First-principles data

An atomically thin sheet of MnFeP₂O₆ was studied in optB86b-vdW, where its calculated band gap Eg equals 0.00 eV.

InSbSeTe2 (Imm2) (on the lattice of BiSbSeTe2) was studied in PBE, where its calculated band gap Eg equals 0.00 eV.

Within r2SCAN, Co₂GeSi (P2₁, no. 4) (-1.2% uniaxial deformation along [001]) is found to have a calculated band gap Eg of 0.00 eV.

NaCu₃O₂ (sodium copper oxide) (R-3m, no. 166) (at a pressure of 10 GPa) was studied in HSE06, where its calculated band gap Eg equals 2.86 eV.

Within SCAN, Al₈P₃As₅ (Amm2, no. 38) is found to have a calculated band gap Eg of 1.68 eV.

Within revPBE, B₃Ta₃N₈ (Pm, no. 6) is found to have a calculated band gap Eg of 0.90 eV.

Within rev-vdW-DF2, PbGe (F-43m) (on the lattice of SnGe) is found to have a calculated band gap Eg of 0.00 eV.

MgGeO₂ (P4mm, no. 99) was studied in HSE06@PBE, where its calculated band gap Eg equals 2.03 eV.

SrCaHf₂O₆ (strontium calcium hafnium oxide) (P4/mmm, no. 123) was studied in HSE06@PBE, where its calculated band gap Eg equals 5.57 eV.

LaGdV2O6 (P4/mmm) (at 4 GPa) was studied in PBE (remark: not the ground state), where its calculated band gap Eg equals 0.00 eV.

Within HSE06@PBE, Bi₂O₂Te (R3m, no. 160) (at a pressure of 8 GPa) is found to have a calculated band gap Eg of 0.64 eV.

Within HSE06, HfZrTiSiO₈ (P2, no. 3) is found to have a calculated band gap Eg of 4.26 eV.